Calculated properties

thermal ALD cycle Ni(CH2CHCH2)2 / purge / HCOOH / purge for Ni on Ni(111), doses: 10 Pa for 2 s then 100 Pa for 10 s, with 5 s purges; a mean-field microkinetic model on rev-vdW-DF2 (worse than guessing on published processes) (remark: this model missed its lab check; may miss an oxide, with no Hubbard U; the model has no sink for the precursor's carbon, so any that stays limits growth; no growth of Ni, with solid C favoured; that may be false, as this functional puts deposition too far uphill); net areal density of Ni atoms added per cycle at 100 °C: 0.00 atoms/nm²; net areal density of Ni atoms added per cycle at 200 °C: 0.13 atoms/nm²